DFT results

compound & space group & case & method & remark & result \\
\hline
Y3ScO6 & Ia-3 & interstitial H, in the growth that favours it most & r²SCAN with HSE06 band edges & further charges may be stable & defect formation energy at the valence band maximum (q = +1) -2.04 eV; defect formation energy at the valence band maximum (q = -1) 4.82 eV \\
lithium thallium titanium sulfide Li$_3$TlTiS$_4$ & P-43m & Co replacing Li (Co$_{Li}$), in the growth environment that most promotes this defect & r²SCAN+rVV10 with HSE06 band edges & further charges may be stable & defect formation energy at the valence band maximum (q = -2) 8.13 eV \\
Si$_2$(CN$_2$)N$_2$ & Aea2 & Mo interstitial (Mo$_{i}$), in equilibrium with the host's decomposition products & r²SCAN with HSE06 band edges & - & defect formation energy at the valence band maximum (q = -3) 18.43 eV; defect formation energy at the valence band maximum (q = -4) 23.95 eV \\
ruthenium molybdenum selenide RuMo$_2$Se$_4$ & P-1 & S replacing Se (S$_{Se}$), 2i, frac. coords. 0.37 0.63 0.27, growth conditions minimizing the defect's E$_{form}$ & r²SCAN with HSE06 band edges & - & defect formation energy at the valence band maximum (q = 0) 0.04 eV \\
molybdenum telluride MoTe$_2$ & P-6m2 & Sb replacing Te (Sb$_{Te}$), Wyckoff position 2h (1/3, 2/3, 0.08), at the chemical potential limit that most favours the defect & r²SCAN+rVV10 with HSE06 band edges & further charges may be stable & defect formation energy at the valence band maximum (q = 0) 1.16 eV; defect formation energy at the valence band maximum (q = -1) 1.29 eV \\
rock-salt BaSe & Fm-3m & Ba self-interstitial (Ba$_{i}$), in the growth environment that most promotes this defect & r²SCAN+rVV10 with HSE06 band edges & further charges may be stable & defect formation energy at the valence band maximum (q = +2) -1.50 eV; defect formation energy at the valence band maximum (q = +1) 1.07 eV \\
Mg3TeO6 & R3 & F on O's site, site 9b at 0.05 0.37 0.28, in the growth that favours it most & r²SCAN with HSE06 band edges & - & defect formation energy at the valence band maximum (q = +1) -2.13 eV; defect formation energy at the valence band maximum (q = 0) 1.71 eV; defect formation energy at the valence band maximum (q = -1) 5.87 eV \\
CaB$_5$O$_8$(OH)·H$_2$O & P2$_1$/c & Si replacing B (Si$_{B}$), 4e site at (0.32, 0.05, 0.65), most favorable growth conditions for the defect & r²SCAN+rVV10 with HSE06 band edges & - & defect formation energy at the valence band maximum (q = +1) -1.79 eV; defect formation energy at the valence band maximum (q = -1) 7.50 eV \\